According to LDA, an ultrathin sheet of ZnCo3Br8 (remark: doubtful: it includes the strain energy of another functional's geometry) has an energy of mixing from CoBr2 and ZnBr2 as such sheets of -1.661 meV/atom.